Computed values

DFT (r2SCAN) run on FeCo2Pd5 (Pm) finished: net magnetic moment = 1.08 μB/atom
DFT (LDA) run on Zr2VWSe8, atomically thin sheet, at the lattice parameters of Zr2VWS8 (remark: doubtful) finished: net magnetic moment = 0.10 μB/atom
DFT-PBE run on Mn2Co3Ni3 (Pmm2) finished: net magnetic moment = 0.88 μB/atom
PW91 run on CoNiO4, atomically thin sheet finished: net magnetic moment = 0.17 μB/atom
DFT-PBEsol run on SbVCl4I4 (Pmmm) finished: net magnetic moment = 0.08 μB/atom
DFT (r2SCAN) run on Cu2FeSnS4 (CFTS) (I-42m), uniaxial strain ∥ [110]: +4.5% finished: net magnetic moment = 0.50 μB/atom
DFT-PBEsol run on Fe3NiB4 (Pmn21), +2.25% biaxial strain parallel to (100) finished: net magnetic moment = 0.31 μB/atom
LDA+U run on CuF2 (copper(II) fluoride) (Pbca), [100] axis strained by +1%, remaining dimensions unchanged finished: net magnetic moment = 0.00 μB/atom
RPBE run on IrMnO4 (Cmmm) (remark: not the ground state) finished: net magnetic moment = 0.40 μB/atom
DFT (LDA) run on Sr2RuPbO6 (I4/m), at the lattice parameters of Sr2RuSnO6 finished: net magnetic moment = 0.20 μB/atom
DFT (LDA) run on FePt2Ni4 (R-3m), -2.4% biaxial strain parallel to (0001) finished: net magnetic moment = 0.81 μB/atom
DFT (LDA) run on CoAl (Pnma) finished: net magnetic moment = 0.14 μB/atom